We ran a mean-field microkinetic model on rev-vdW-DF2 (worse than guessing on published processes) on thermal ALD of Ru on Ru(0001) from Ru(EtCp)2, then O3, then H2 (doses: 10 Pa for 2 s then 100 Pa for 10 s then 100 Pa for 10 s, with 5 s purges) (remark: this model missed its lab check; the model has no sink for the precursor's carbon, so any that stays limits growth; no sign that the precursor is stable; rests on which adsorbates are assumed to crowd each other; the precursor may go on decomposing, so the real window may end far lower; the film may be impure) and found that its atomic layer deposition window, upper temperature (scanned 50–400 °C) is 400 °C.